Calculations on SrPtGa₂Si in I4mm, no. 107 (at p = 2.5 GPa) with SCAN yield a calculated bandgap of 0.00 eV.
With r²SCAN, we obtain for BaCdTiSe₄ in P2₁/m, no. 11 (+2% biaxial strain parallel to (100), zero out-of-plane strain) a calculated bandgap of 1.65 eV.
With r²SCAN, we obtain for K₂AuI₃Br₂ in P1̄, no. 2 a calculated bandgap of 0.43 eV.
With r²SCAN, we obtain for MnCo₂Zn in R3̄m, no. 166 (remark: not the ground state; doubtful) a calculated bandgap of 0.00 eV.
Calculations on AmBi in R-3m with PBEsol yield a calculated bandgap of 0.00 eV.
With PBE0, we obtain for LuBiO4 in P21/c (+1% uniaxial strain along [001]) a calculated bandgap of 3.11 eV.
With PBEsol, we obtain for WSiC₂ in R3m, no. 160 (-0.8% [11̄00] uniaxial strain) a calculated bandgap of 0.00 eV.
With HSE06+D3, we obtain for C₅H₁₁NO₅ in Cc, no. 9 (at p = 4 GPa) a calculated bandgap of 6.78 eV.
Calculations on C₈H₈ClNO₆ in P1̄, no. 2 (at p = 4 GPa) with HSE06+D3 yield a calculated bandgap of 3.29 eV.
With HSE06, we obtain for CuCdHgGaTe4 in I-4 a calculated bandgap of 0.91 eV.
With HSE06, we obtain for RuAg₂O₂F₄ in C2/m, no. 12 (ε_biax = -3% in the (010) plane) a calculated bandgap of 1.99 eV.
With revTPSS, we obtain for a 2D form of InS (indium monosulfide) a calculated bandgap of 2.09 eV.
Calculations on Nb₂SSeTe₂ in P3m1, no. 156 (+1% biaxial strain parallel to (0001), zero out-of-plane strain) with HISS+SOC yield a calculated bandgap of 0.00 eV.
Calculations on BF2 in P21/c (at 0.5 GPa) with rev-vdW-DF2 yield a calculated bandgap of 4.88 eV.
Calculations on Cd₅S₂Se₂Te in P1̄, no. 2 with HSEsol yield a calculated bandgap of 0.00 eV.
With BEEF-vdW, we obtain for RuCo₇ in P6̄m2, no. 187 a calculated bandgap of 0.00 eV.
With HSE06, we obtain for Ca₂Al₃Ga₅ in Pm, no. 6 a calculated bandgap of 0.00 eV.
Calculations on Nb₂MoWSe₈ in Pm, no. 6 (ε_biax = +2% in the (001) plane) with HSE06+D3(BJ) yield a calculated bandgap of 0.00 eV.
Calculations on Co₉B₂Ge₄ in I4̄2m, no. 121 (+4.5% [001] uniaxial strain, lateral dimensions fixed) with r²SCAN yield a calculated bandgap of 0.00 eV.
Calculations on In₄AlAsSb₄ in R3m, no. 160 (-1.5% biaxial strain parallel to (0001), zero out-of-plane strain) with vdW-DF yield a calculated bandgap of 0.00 eV.
With HSE06, we obtain for Cu2CaGeTe4 in Ama2 a calculated bandgap of 0.00 eV.
With GW (G0W0@r2SCAN), we obtain for SnTeS₄ in P1̄, no. 2 (ε_biax = +1% in the (100) plane) a calculated bandgap of 1.55 eV.
Calculations on Ag2PdSe2 in Cmc21 (on the lattice of Na2PdSe2) with PBEsol yield a calculated bandgap of 0.00 eV.
With SCAN+rVV10, we obtain for LuCl₃ (lutetium chloride) in P6₃/m, no. 176 (in the unit cell of LuBr₃) a calculated bandgap of 4.49 eV.
Calculations on In₅AsSb₄ in R3m, no. 160 (ε_biax = +4.5% in the (0001) plane) with r2SCAN+rVV10 yield a calculated bandgap of 0.00 eV.
With HSE06, we obtain for PuRuB4 in Cmmm (+2% uniaxial strain along [010]) (remark: not the ground state) a calculated bandgap of 0.00 eV.
With HSE06, we obtain for MgHg2ZnTe4 in P-4m2 a calculated bandgap of 1.13 eV.
Calculations on RhRu7 in Fm-3m with LDA yield a calculated bandgap of 0.00 eV.
Calculations on In₂Ga₃Al₃As₈ in P3m1, no. 156 (P3m1-type order, 0% pairs of dissimilar atoms) with HSE12s yield a calculated bandgap of 1.14 eV.
Calculations on CrRh₂Pb in I4/mmm, no. 139 (in the unit cell of CrRh₂Sn) with PBEsol+DMFT yield a calculated bandgap of 0.00 eV.
Calculations on AgHgSI in Pmma (+1.6% biaxial strain in the (001) plane) with DSH yield a calculated bandgap of 2.77 eV.
Calculations on TiFe₂Sn in P4/mmm, no. 123 (in the unit cell of TiFe₂Al) with r²SCAN yield a calculated bandgap of 0.00 eV.